DFT results

| formula | case | method | remark | core-level Si 2p3/2 binding energy (from the vacuum level of the adsorbate-free surface, calibrated to one measured line) [eV] | core-level Si 2p3/2 binding-energy shift (relative to the substrate's own line) [eV] |
|---|---|---|---|---|---|
| pristine p(2×2)-reconstructed Si(100) with buckled dimers | surface Si atom (bonded to 3 Si, and to W of the adsorbate; 0.3 Å below the adsorbate-free surface's top heavy atom) beside reacted WOCl4 (split into Cl2OW (on Si) and 2 × Cl (on Si)), coverage 0.85 per nm² | PBEsol ΔSCF on r2SCAN+rVV10 geometries | its lab check passed, but had no case like this; other products may be lower | 104.51 | 0.17 |